Computed values

CaCuZnMnSe4 in P3m1, #156 / r2SCAN / largest atomic moment 4.24 μB / lead of parallel spins over the best other order -111 meV per magnetic atom